First-principles data

Within HSE06, AlSiS3 in No. 12 is found to have a computed smallest direct gap of 3.66 eV.

Within r2SCAN, ScIn7O12 in C2/c is found to have a computed Eg of 2.09 eV.